DFT results

formula & space group & system & theory & computed band gap [eV] \\
\hline
SnTi$_{2}$PbO$_{6}$ & P4/mmm, #123 & under an applied pressure of 1.5 GPa & PBE+U & 1.54 \\